DFT results

Ag₃Sr₂Zn₅ [P4̄m2, #115] | DFT (r2SCAN) | mean atomic volume 21.3 Å³ per atom